Computed values

1. HfIr3B4 in P63/m: r2SCAN ρλ product along the least favorable axis 29.8 ×10⁻¹⁶ Ω m²
2. CsPrZnTe3 in Cmcm: r2SCAN+rVV10 average partial charge on cesium by Bader partitioning 0.79 e, average partial charge on praseodymium by Bader partitioning 1.78 e, average partial charge on zinc by Bader partitioning 0.53 e, average partial charge on tellurium by Bader partitioning -1.03 e